First-principles data

r2SCAN+rVV10 predicts that BaSrSiS4 [P21/m, monoclinic] has a bulk modulus B0 of 39 GPa.
r2SCAN meta-GGA predicts that TiFe12 [I4/mmm, tetragonal] has a bulk modulus B0 of 155 GPa.
r2SCAN+rVV10 predicts that MnSn3Se4 [Cmmm, orthorhombic] has a bulk modulus B0 of 59 GPa.
r2SCAN meta-GGA predicts that Ba3Rh7B2 [R-3m, rhombohedral] has a bulk modulus B0 of 113 GPa.